Calculated properties

When interstitial O near the interface of amorphous HfO2 on amorphous InGaZn4O7 (2.4 Å into the amorphous HfO2 from interface 1, bonded to 3 Hf + 1 O at charge +2, bonded to 4 Hf at charge -2) is calculated with DFT-HSE06 (remark: one site in one model; a metastable level; the glass itself may hold the carrier; the defect moves or rebonds away from this site; its depth differs with its charge; this method missed its lab check; includes rebonding), the vertical level above valence band of amorphous InGaZn4O7 (charge +1 to 0) is 3.24 eV, the relaxation energy after the vertical transition (charge +1 to 0) is 2.76 eV and the mass-weighted displacement ΔQ between the charge states (+1/0) is 27.7 amu^½ Å.